Calculated properties

r²SCAN+rVV10 run on CoMnTe (Cmcm) finished: atomic volume = 19.0 Å³ per atom
r2SCAN meta-GGA run on MnCoGa(110) slab (I4mm), MnCoGa termination above MnCoGa finished: surface relaxation Δz of the outer Mn atoms (relative to the slab center, outward positive) = 0.05 angstrom, surface relaxation Δz of the outer Co atoms (relative to the slab center, outward positive) = -0.14 angstrom, surface relaxation Δz of the outer Ga atoms (relative to the slab center, outward positive) = 0.15 angstrom
PBE0 run on monoclinic hafnium oxide (P2₁/c), F(O)-N(O) complex (remark: F_O–N_O(+6) may not be converged) finished: (5+/6+) defect level above the top of the valence band = 0.69 eV
r2SCAN meta-GGA run on double perovskite strontium magnesium tungstate(101) slab (I4/m), half a layer of Mg termination above O finished: E_surf = 1.38 J m-2
r2SCAN meta-GGA run on D023 MnPd3 (I4/mmm), dilute Sn solute (remark: it replaces Mn) finished: ΔH_sol at saturation = 0.06 eV, volume change = 4.8 Å³ per solute atom
HSE06 hybrid DFT run on Ba₂Nb₂O₇(010) slab (Cmc2₁), O termination above BaO, from the bulk band edges finished: E_vac − E_VBM = 7.63 eV
HSE06 hybrid DFT run on Pr₂Ta₂O₇Cl₂(100) slab (C2/m), Cl (out of OCl) termination above Pr, O (out of OCl) and O, from the bulk band edges (remark: 4f levels left out) finished: E_vac − E_VBM = 8.83 eV
r2SCAN meta-GGA run on vanadium dioxide(B) finished: ΔH_f = -2.64 eV/atom [experiment: V2O4 (P21/c): formation enthalpy -342 kcal/mol (298 K)]